First-principles data

formula; symmetry; case; theory; remark; net spin magnetic moment per cell [μ_B]; maximum spin magnetic moment on a single atom [μ_B]
rhombohedral BiFeO3; R3c; Ta substituting for Fe, 1 in 6; DFT (r2SCAN); doubtful: the moment doesn't fit the electron count, so bands are partly filled on this k-mesh; 3.427; 3.863
Na₂Li₂NpO₅; Cm, no. 8; lead on the sodium site (site 1 of 2), 1/8 substitution; DFT-PBEsol; -; 5; 1.186